DFT results

Within ωB97M-V/SMD//B3LYP-D4 with no outer waters, [Mn(C3H2O4)2(H2O)2]²⁻(aq) (octahedral, sextet, ligand bound by 4 carboxyl O; ligand, in any protonation state: malonate) is found to have a lowest Wiberg bond index (WBI) among the Mn–carboxyl O bonds of 0.18, a largest Wiberg index of the Mn–O bonds to carboxyl donor atoms of 0.19 and a Mn–O(H2O) WBI of 0.12.